DFT results

At the HISS level, the (0001) surface of Ru3Ir [P63/mmc] (8.6 Å film) (remark: doubtful: it includes the strain energy of another functional's geometry) shows an E_surf of 3.03 J/m2.
According to PET-OMat-S (machine-learned potential), NbNi2Sn(110) surface [Fm-3m] (slab thickness = 6.5 Å) has an E_surf of 1.37 J/m2.